DFT results

formula; space group; case; functional; remark; result
SiC; P63mc; interstitial Li at the C core of the basal 30° Shockley partial, 4H polytype, Burgers vector 1/3⟨1-100⟩, line along ⟨11-20⟩, glide plane (0001), core structure: glide set, with its core atoms paired along the line, one defect per 12.3 Å of line; r²SCAN; this method missed its lab check in Si; binding energy to the dislocation (positive if they attract, charge +1) 0.54 eV
silicon; Fd3̄m; interstitial Mn at the full screw dislocation core, Burgers vector 1/2⟨110⟩, line along ⟨110⟩, core structure: glide set, reconstructed with a double period, one defect per 15.4 Å of line; r²SCAN; "this method missed its lab check; the clean core has a lower form, which was corrected for"; "binding energy to the dislocation (positive if they attract, Fermi level 0.21 eV above the valence band) 0.77 eV; binding energy to the dislocation (positive if they attract, Fermi level 0.57 eV above the valence band) 0.74 eV"
GaAs; F-43m; Cd on Ga's site at the As core of the 90° Shockley partial, Burgers vector 1/6⟨112⟩, line along ⟨110⟩, glide plane (111), core structure: glide set, with the double-period reconstruction, one defect per 16.0 Å of line; dielectric-dependent r2SCAN hybrid on r2SCAN geometries; "the same calculation in r2SCAN missed its lab check in Si; includes the potential of a charged line, which depends on the cell"; binding energy to the dislocation (positive if they attract, charge -1) 0.75 eV
indium phosphide; F4̄3m; Mn-on-In substitution at the P-core perfect 60° dislocation, Burgers vector 1/2⟨110⟩, line along ⟨110⟩, glide plane (111), core structure: glide set, with a 5/7 ring and a single period, one defect per 16.7 Å of line; HSE06 on r2SCAN geometries; "the same calculation in r2SCAN missed its lab check in Si; the core shifts or is rebuilt, so it depends on the defects' spacing; includes the potential of a charged line, which depends on the cell"; "binding energy to the dislocation (positive if they attract, Fermi level 63% of the way up the gap, charge +2 at the core and -1 in the bulk) 0.28 eV; binding energy to the dislocation (positive if they attract, charge -1) 0.13 eV"
niobium; Im3̄m; substitutional Ge on the Nb site at the 1/2⟨111⟩ edge dislocation, Burgers vector 1/2⟨111⟩, line along ⟨112⟩, glide plane (110), one defect per 8.0 Å of line; GGA-PBEsol; the same calculation in r2SCAN missed its lab check in other metals; binding energy to the dislocation (positive if they attract) 0.56 eV
gallium phosphide; F4̄3m; substitutional Si on the P site at the Ga-core 30° Shockley partial, Burgers vector 1/6⟨112⟩, line along ⟨110⟩, glide plane (111), core structure: glide set, with its core atoms paired along the line, one defect per 15.4 Å of line; r²SCAN; this method missed its lab check in Si; binding energy to the dislocation (positive if they attract, charge 0) 0.60 eV
GaN; P63mc; Li on Ga's site at the threading screw (c-type) dislocation, Burgers vector [0001], line along [0001], lowest core structure found, one defect per 10.4 Å of line; dielectric-dependent r2SCAN hybrid on r2SCAN geometries; the same calculation in r2SCAN missed its lab check in Si; binding energy to the dislocation (positive if they attract, Fermi level at mid-gap, charge +1 at the core and -2 in the bulk) 3.63 eV
ZnO; P63mc; Na on Zn's site at the threading screw (c-type) dislocation, Burgers vector [0001], line along [0001], lowest core structure found, one defect per 10.4 Å of line; dielectric-dependent r2SCAN hybrid on r2SCAN geometries; the same calculation in r2SCAN missed its lab check in Si; binding energy to the dislocation (positive if they attract, charge -1) 1.49 eV